Within SCAN, trigonal Pd2RuO6 (space group No. 162) is found to have a density of states N(E) averaged over approximately E_F ± 0.4 eV of 0.358 states/eV per atom, a spin polarisation near the Fermi level of -96.59 % and a max. atomic spin moment m_s of 1.461 μ_B.
Within LDA, hexagonal InPt2Ba (space group No. 194) (remark: doubtful) is found to have a density of states N(E) averaged over approximately E_F ± 0.4 eV of 0.408 states/eV per atom.
Within HSE06, a substitutional Cl impurity at the B site in hexagonal Rh3TbB2 (space group No. 191) (substitution level 1/12) is found to have a density of states N(E) averaged over approximately E_F ± 0.4 eV of 0.277 states/eV per atom, a spin polarisation near the Fermi level of 0.50 %, a net spin magnetisation per cell of 36.81 μ_B and a max. atomic spin moment m_s of 6.087 μ_B.
A substitutional Ta impurity at the Ti site in orthorhombic Rh5Ti2Si (space group No. 55) (x_Ta = 12.5%) was studied in MS-PBEl, where its density of states N(E) averaged over approximately E_F ± 0.4 eV equals 0.355 states/eV per atom.
A substitutional Pb impurity at the Sn site (4-fold site) in orthorhombic Sn3GaRh4Ca2 (space group No. 21) (substitution level 1/9) was studied in r2SCAN, where its density of states N(E) averaged over approximately E_F ± 0.4 eV equals 0.470 states/eV per atom.
Within PBEsol, a substitutional Mn impurity at the Ru site in tetragonal RuTa5 (space group No. 123) (substitution level 1/4) is found to have a density of states N(E) averaged over approximately E_F ± 0.4 eV of 0.787 states/eV per atom.
Within HSEsol, a substitutional Ag impurity at the Mo site in orthorhombic MoW2Ta3 (space group No. 65) (x_Ag = 25%) is found to have a density of states N(E) averaged over approximately E_F ± 0.4 eV of 0.510 states/eV per atom.
CaNb3O6 (space group Immm) was studied in mBEEF, where its density of states N(E) averaged over approximately E_F ± 0.4 eV equals 0.311 states/eV per atom.